| formula | case | measured | theory | remark | result |
|---|---|---|---|---|---|
| Cmcm Nb2B3(010) on P4/nmm NaMgAs(001) | - | - | r2SCAN+rVV10 | this method failed a lab check: work of separation | work of separation per unit area 0.73 J m⁻² |
| Fm-3m TbAs(100) on top of P4/nmm BaZrN2(001) | - | - | r2SCAN+rVV10 with HSE06 band edges | this method failed a lab check: a barrier's change between two metals on one substrate; 4f levels left out | barrier height Φ_Bn 0.16 eV; barrier height Φ_Bp 1.83 eV |
| P21/m HfS3(001) grown on P63mc GaN(11-20) | - | - | r2SCAN+rVV10 with HSE06 band edges | - | band offset VBM(HfS3) − VBM(GaN) -0.62 eV; band offset CBM(HfS3) − CBM(GaN) -1.88 eV |
| P42/mnm MgF2(100) on Fm-3m CeO2(110) | - | - | r2SCAN+rVV10 | - | work of separation per unit area 0.56 J m⁻²; minimum distance across the interface d_min 1.93 Å; interface dipole (ID) 1.59 eV |
| amorphous TiO2 on InGaSb2 | - | - | dielectric-dependent PBE0 | a learned potential made the glass; this method failed its lab check | calculated band-gap energy of the gate insulator 4.660 eV |
| Fm-3m Ca(111)/Fddd RuGa2(001) | - | - | r2SCAN+rVV10 | this method failed a lab check: work of separation | work of separation per unit area 2.09 J m⁻² |
| P-3m1 Sb2Te(0001) on Fm-3m CoSi2(111) | - | - | r2SCAN+rVV10 | - | work of separation per unit area 0.88 J m⁻²; minimum distance across the interface d_min 2.58 Å; contact potential difference Φ(Sb2Te) − Φ(CoSi2) -0.83 eV |
| MgSe0.5625Te0.4375/Cd0.8125Mg0.1875Se interface, (001) orientation, at the in-plane lattice constant of ZnTe | - | - | HSE06 with spin–orbit coupling | - | band offset CBM(Cd0.8125Mg0.1875Se) − CBM(MgSe0.5625Te0.4375) -1.223 eV; band offset VBM(MgSe0.5625Te0.4375) − VBM(Cd0.8125Mg0.1875Se) 0.128 eV; calculated bandgap of MgSe0.5625Te0.4375 2.835 eV; calculated bandgap of Cd0.8125Mg0.1875Se 1.740 eV |
| amorphous SiO2/largely crystalline HfO2 stack with an Nb–La oxide layer, 75% Nb and 25% La | - | - | r2SCAN meta-GGA | a learned potential made the glass | change in threshold voltage -0.256 V; change in thickness on adding the layer 3.275 Å; energy difference ΔE per cation relative to the parent oxide crystal -0.242 eV |
| I41/a BaAu2O4(110) on R-3 MgTiO3(0001) | - | - | r2SCAN+rVV10 with HSE06 band edges | - | band offset VBM(BaAu2O4) − VBM(MgTiO3) 1.54 eV; band offset CBM(BaAu2O4) − CBM(MgTiO3) -0.72 eV |
| Sc3Si on amorphous Al2O3 | - | - | r2SCAN with HSE06 band edges | a learned potential made the glass; doubtful | barrier height Φ_Bp 4.923 eV |
| crystalline Ti3MoC4 on amorphous Al2O3, with 4.5 O/nm² at the interface | - | - | r2SCAN with HSE06 band edges | a learned potential made the glass; doubtful | barrier height Φ_Bp 4.139 eV |
| I-42d CdGeAs2(101) grown on I-42d ZnSnAs2(101), lattice match 2 | - | - | r2SCAN+rVV10 | not checked against measurements | band offset VBM(CdGeAs2) − VBM(ZnSnAs2) -0.04 eV; band offset CBM(CdGeAs2) − CBM(ZnSnAs2) -0.20 eV |
| Ge/Si0.625Ge0.375 interface, (001) orientation, at the in-plane lattice constant of Si | - | - | HSE06 with spin–orbit coupling | - | band offset CBM(Si0.625Ge0.375) − CBM(Ge) -0.268 eV; band offset VBM(Ge) − VBM(Si0.625Ge0.375) 0.670 eV; calculated bandgap of Ge 0.455 eV; calculated bandgap of Si0.625Ge0.375 0.856 eV |
| P-3m1 Sc2C(01-11)/F-43m GaP(110) | - | - | r2SCAN+rVV10 | this method failed a lab check: work of separation | work of separation per unit area 2.11 J m⁻² |
| P-4m2 Ga2AsP(112) [zincblende (110)] grown on I-42d ZnSiAs2(110), lattice match 2 | - | - | HSE06 hybrid DFT | not checked against measurements | band offset VBM(Ga2AsP) − VBM(ZnSiAs2) -0.07 eV; band offset CBM(Ga2AsP) − CBM(ZnSiAs2) 0.01 eV |
| SrTiO3/BaTiO3 on BaTiO3(001) | - | the interface of SrTiO3 with BaTiO3: valence band offset = 0 eV (in size) | a dielectric-dependent hybrid with spin–orbit coupling | - | band offset VBM(SrTiO3) − VBM(BaTiO3) -0.016 eV; calculated bandgap of SrTiO3 3.366 eV; calculated bandgap of BaTiO3 3.187 eV |
| Pt_Mo at the MoSi2(110)/Si(001) interface | 1.12×10¹⁴ atoms/cm² | - | r2SCAN meta-GGA | another sort of site lies lower; an idealized interface; this method failed its lab check | energy to transfer the dopant from the MoSi2 interior to the interface -1.72 eV; ΔΦ_Bn (doped − undoped) -0.03 eV |
| Cu3Hf on amorphous ZrO2 | - | - | r2SCAN meta-GGA | a learned potential made the glass; this method failed a lab check: effective work function on HfO₂ | effective work function of the metal on the dielectric 3.864 eV |
| Sc/AlN(000-1) stack | - | - | r2SCAN meta-GGA | - | interface energy E_int -0.84 J m⁻² |
| Pm-3m RbGeI3(110) grown on Fm-3m SrCl2(110) | - | - | r2SCAN+rVV10 with HSE06 band edges | - | band offset VBM(RbGeI3) − VBM(SrCl2) 3.05 eV; band offset CBM(RbGeI3) − CBM(SrCl2) -3.23 eV |
| CaSn3/ZnO(10-10) stack | - | - | r2SCAN with HSE06 band edges | this method failed its lab check | barrier height Φ_Bn -0.12 eV; barrier height Φ_Bp 2.62 eV |
| P-3m1 CaZn2P2(0001) on Amm2 BaTiO3(100) | - | - | r2SCAN+rVV10 | - | work of separation per unit area 0.83 J m⁻²; minimum distance across the interface d_min 2.03 Å; interface dipole (ID) 0.30 eV |
| P21/m Ir4Si5(100)/Fm-3m SrTe(100) | - | - | r2SCAN+rVV10 | this method failed a lab check: work of separation | work of separation per unit area 0.83 J m⁻² |